DFT results

| compound | symmetry | method | magnetization M [μB per atom] |
|---|---|---|---|
| KCuTe2 | Cccm, No. 66 | r2SCAN meta-GGA | 0.00 |
| W4CrSi2B | I4/mcm, No. 140 | r2SCAN meta-GGA | 0.00 |
| PdTiF6 | R-3, No. 148 | HSE06 hybrid DFT | 0.00 |
| Hf2Ta3C5 | I4/mmm | r2SCAN meta-GGA | 0.00 |